DFT results

rhombohedral CN4Ti5 (#166) (constrained to the Zr5CN4 lattice) was studied in PBEsol, where its density of states within about 0.2 eV of the Fermi level equals 0.566 states/eV per atom.